Formula & Space group & Case & Functional & Remark & Result \\
\hline
Ca$_2$Cd$_3$Se$_6$Sr & #5 & - & PBEsol & - & bulk modulus 57 GPa \\
In$_2$SSc$_2$ & #166 & - & LDA & - & formation enthalpy -1.08 eV per atom \\
As$_2$BaO$_{11}$Ta$_2$ & #166 & +2.4% biaxial strain parallel to (11-20), zero out-of-plane strain & r2SCAN & without LO-TO splitting & ω$_{max}$(Γ) 1036 cm-1 \\
C$_4$Sn$_3$Ti & #156 & - & r2SCAN & - & ρ$_{calc}$ 6.119 g/cm^3; mean NN distance 2.125 Å; unit-cell parameter a 3.525 Å; lattice parameter c 11.40 Å; average of the 4 shortest interatomic distances from the Sn site 2.174 Å \\
La$_5$O$_{12}$Si$_2$ & #12 & - & HSE06 & - & formation enthalpy -3.13 eV per atom \\
EuGe$_2$Ir$_2$ & #69 & - & PBEsol & - & mean density of states in a window of roughly ±0.4 eV centred on E$_F$ 1.386 states/eV per atom; near-E$_F$ spin polarization 77.23 %; maximum spin magnetic moment on a single atom 6.718 μB \\
Cd$_2$O$_4$Pb & #12 & - & PBEsol & - & cell volume per atom 14.3 Å³/atom \\
Cd$_3$HgS$_2$Te$_2$ & #156 & under an applied pressure of 6 GPa & PET-MAD-S 1.6 (machine-learned potential) & without LO-TO splitting & ω$_{max}$(Γ) 304 cm-1 \\
Zn$_5$Zr & #65 & - & r2SCAN & - & unit-cell parameter a 4.025 Å; b 11.32 Å; lattice parameter c 4.117 Å; ρ$_{calc}$ 7.404 g/cm^3; mean NN distance 2.668 Å \\
AlBGa$_2$Sb$_4$ & #111 & - & PBEsol & without LO-TO splitting & ω$_{max}$(Γ) 481 cm-1 \\
Mo$_5$Ta & #65 & - & r2SCAN+SOC & - & cell volume per atom 16.0 Å³/atom \\
CdInLiSe$_3$ & #8 & - & r2SCAN+D4 & - & electron band mass 0.18 m₀ \\
AgAu$_2$In$_2$Sn & #115 & - & PET-OMat-S (machine-learned potential) & without LO-TO splitting & ω$_{max}$(Γ) 140 cm-1 \\
cuprous telluride (Cu$_2$Te) & #194 & - & LDA & - & cell volume per atom 18.1 Å³/atom \\
CuZn2Ge & Pmm2 & - & HSE12s & - & calculated band gap 0.00 eV \\
Cd$_3$LiO$_4$Rb & #8 & uniaxial [010] strain of -0.5% & HSE06 & - & calculated band gap 2.09 eV \\